Calculated properties

r2SCAN gives FeCo6Cu (Fm-3m) an atomic volume of 11.1 Å³/atom.
Boltzmann equation in r2SCAN predicts that rhombohedral Co3RhSn3Ge3Te6 (R-3, no. 148) has a wave-like tunneling fraction of the lattice thermal conductivity at 300 K from the Boltzmann transport equation with r2SCAN of 5.97 %, a κ_ph anisotropy ratio (max/min, 300 K, r2SCAN-BTE) of 1.09, a r2SCAN BTE phonon thermal conductivity κ_ph in the direction of poorest heat conduction at 300 K of 3.12 W/mK, a mean relative phonon linewidth at 300 K (BTE, r2SCAN) of 0.70 % and a directionally averaged lattice thermal conductivity κ_L at 300 K from the r2SCAN phonon BTE of 3.30 W/mK.
HSE06, with r2SCAN's spin-orbit correction predicts that rhombohedral Sb2TeSe2 (R-3m, no. 166) has a theoretical photodiode E_g of 0.50 eV.
r2SCAN gives MgB2C (Cmcm) an atomic volume of 9.5 Å³/atom.
r2SCAN gives SrLa2B15H2 (I4/mmm) a smallest principal plasma frequency ħω_p of 0.55 eV, a ratio of the two largest principal plasma energies (smaller/larger) of 1, a total solar absorptance of a smooth, flat surface of 52 %, a T_vis (daylight, 10 nm thick film) of 72 %, a plasmonic figure of merit −ε′/ε″ at 633 nm of 0.00 and a reflectance (633 nm) of 13 %.
r2SCANh gives cubic ScGa7P8 (F-43m, no. 216) a theoretical fundamental gap including spin–orbit effects of 2.17 eV, a mass per unit volume of 3.87 g/cm^3 and a formation energy with respect to competing phases of 121 meV atom⁻¹.
r2SCAN gives PbBi2S4 (R-3m) (no spin) a B_0 of 26 GPa. Experimentally, PbBi2S4 (galenobismutite, Pnma) has a bulk modulus of 43.9 GPa (single crystal, single-crystal X-ray diffraction).
r2SCANh predicts that monoclinic NdTiTaO6 (C2, no. 5) (remark: 4f levels left out) has a theoretical fundamental gap including spin–orbit effects of 4.81 eV.
r2SCAN+rVV10 gives monoclinic BaSbAs (Pm, no. 6) a mass per unit volume of 5.75 g/cm^3, a formation energy with respect to competing phases of 47 meV atom⁻¹, a cohesive energy per atom of 3.59 eV per atom and a density of states at the Fermi energy of 0.11 per eV per atom.
r2SCAN+rVV10 predicts that HoVO4 (I41/amd) has a ΔH_f of -3.36 eV per atom.
r2SCAN predicts that orthorhombic CaMgZn2O4 (Cmmm, no. 65) has a theoretical bandgap energy of 1.87 eV.
linear response in r2SCAN predicts that delta′-Ti2N (I41/amd) has an electron-phonon mass enhancement parameter λ of 0.34.
r2SCAN predicts that cubic Ta7W (Pm-3, no. 200) has a modulus of rigidity of 52 GPa and a Young's modulus of 145 GPa.
r2SCAN+rVV10 predicts that beta′-CuZn has a ΔH_f of -0.11 eV per atom. In the lab, it shows a formation enthalpy of -24.1 kJ/mol (ordered).
r2SCAN predicts that FeNi8 (Cmmm) has a theoretical bandgap energy of 0.00 eV.
r2SCAN gives rhombohedral Bi2TeF4 (R-3m, no. 166) a ΔH_f of -1.92 eV per atom.
r2SCAN+U gives rhombohedral MnSc2GeO6 (R3, no. 146) (temperature: 300) (remark: without scattering by spins) a largest eigenvalue of κ_lat (r2SCAN+U, phonon BTE, T = 300 K) of 9.17 W/mK, an average lattice thermal conductivity of the isotopically pure crystal at 300 K (BTE, r2SCAN+U) of 8.63 W/mK, an a-axis lattice thermal conductivity κ_lat at 300 K (r2SCAN+U, phonon BTE) of 9.17 W/mK, a r2SCAN+U phonon thermal conductivity in the b direction at 300 K from the Boltzmann transport equation of 9.17 W/mK and a lattice thermal conductivity along the c axis at 300 K (BTE, r2SCAN+U) of 7.46 W/mK.
LDA predicts that orthorhombic Ti8NbSi2 (Pbam, no. 55) has a ΔH_f of -0.36 eV per atom.
HSE06 gives orthorhombic BeSi4O9 (Cccm, no. 66) a magnetization M of 0.00 μB/atom.
r2SCAN+rVV10 gives orthorhombic (NO2)NbF6 (1 1 1) (Cmmm, no. 65) a surface formation energy of 0.22 J/m2.
r2SCAN, from the optical spectrum predicts that rhombohedral Mg3TaO2N2 (R-3m, no. 166) has an ω_p,intra of 3.92 eV.
a learned potential, on a structure that the potential relaxed and DFT didn't predicts that trigonal Ti2Nb6Al (P-31m, no. 162) has a mean atomic volume of the structure optimised with a machine-learned potential and not with DFT of 17.46 Å³/atom, an energy of formation ΔE_f from a machine-learned interatomic potential at the geometry optimized with that potential rather than DFT of -0.034 eV per atom and a MLIP energy above competing phases (MLIP-relaxed structure, no DFT relaxation) of 82 meV atom⁻¹.
r2SCAN predicts that the (10-17) surface of HfTi3Nb2Mo2 (R3m) has a surface formation energy of 2.27 J/m2.
r2SCAN+rVV10 gives rhombohedral Tl3HfS2 (R3m, no. 160) an atomic volume of 25.7 Å³/atom.
r2SCAN+rVV10 predicts that hexagonal cadmium selenide (temperature: 300) has a r2SCAN Boltzmann-transport lattice thermal conductivity κ_l along the best-conducting direction at 300 K of 5.56 W/mK, a lattice contribution to the thermal conductivity at 300 K (directional average, single isotope per element, r2SCAN + BTE) of 5.31 W/mK, a proportion of heat-carrying phonon scattering due to four-phonon interactions in an r2SCAN BTE calculation at 300 K of 44.8 %, a Λ at κ_cum/κ_L = 0.5 (r2SCAN phonon BTE, 300 K) of 69.3 nm, a lattice thermal conductivity along the a axis at 300 K from the Boltzmann transport equation with r2SCAN of 5.04 W/mK and a phonon thermal conductivity along b at 300 K from r²SCAN Boltzmann transport calculations of 5.04 W/mK. Experiment gives it a thermal conductivity of 6.2 W/(m K) (hexagonal, point group 6mm, single crystal, in the basal plane, 293 K).
r2SCAN+U with independent particles and r2SCAN+U's gap, at long wavelengths predicts that triclinic tetratitanium heptoxide (P1, no. 1) (gap: own, wavelength: 589, thickness: 30) has a static refractive index in the independent-particle approximation of 2.99 and a long-wavelength birefringence in the independent-particle approximation of 0.743.
r2SCAN predicts that Sc2Ti2N3 (C2/m) has a B_0 of 190 GPa.
r2SCAN+DMFT at 600 K with J = 0.9 eV, paramagnetic, with an assumed rate for phonons gives orthorhombic vanadium dioxide (Pbcn, no. 60) (j: 0.9, double counting: following, bands: r2scan, kelvin: 600) an electrical resistivity ρ of the paramagnetic phase at 600 K from DMFT of 377 μΩ-cm.
Meep, on r2SCAN predicts that cubic Sc3Ru4Sn (Im-3m, no. 229) (gap: HSE06, wavelength: 365, period: 100, width: 30, height: 150) has a wire-grid polarizer extinction ratio at 365 nm of 60.7 dB and a WGP transmittance at 365 nm of 59 %.
an independent-particle absorption spectrum (r2SCAN+rVV10, shifted to HSE06's gap) gives rhombohedral ordered In0.5Al0.5Te (R3m, no. 160) a theoretical energy of the absorption threshold above the fundamental gap of 0.99 eV, an optical anisotropy Δn (589 nm) of 0.017 and a refractive index at 589 nm of 3.25.
r2SCAN+rVV10 gives monoclinic ZnN2O2F4 (P2_1/c, no. 14) a B_0 of 37 GPa.
HSE06 predicts that orthorhombic cobalt monoboride (Pnma, no. 62) has a bulk modulus K at the HSE06 level of 344 GPa, an elastic shear modulus μ at the HSE06 level of 178 GPa and a Young's modulus E from the HSE06 hybrid functional of 455 GPa.